Calculated properties

Na7Al3O8 [P-1] was studied in r²SCAN, where its conduction-band effective mass equals 0.44 mₑ.